Simulation summary

Formula & System & Method & W–O(leaving group) distance [Å] \\
\hline
second intermediate (Int2) for H2PO4⁻ attack on WO2(OH)-OWO2OH (a cluster representing WO3) leading to W–O bond rupture in water & 3 further explicit waters, etchant at 1 mol/L, a path on which the metal first binds the new group; at this point: with the bond whole and a new group other than water on the metal & B3LYP-D4/C-PCM & 1.882 \\